Calculated properties

r2SCAN + spin-orbit coupling run on NbFeRuIr (Pmmm) finished: m_orb(Fe) for M ∥ a = 0.046 Bohr magnetons
r2SCAN + spin-orbit coupling run on CdMnBr4 (R-3m, no. 166) finished: m_L(Mn) with spins along the c direction = 0.012 Bohr magnetons, m_orb(Mn) for M ∥ a = 0.012 Bohr magnetons
r2SCAN + spin-orbit coupling run on K3MnSc3Te8 (R-3m, no. 166) finished: m_L(Sc) with spins along the c direction = 0.004 Bohr magnetons, m_orb(Sc) for M ∥ a = 0.002 Bohr magnetons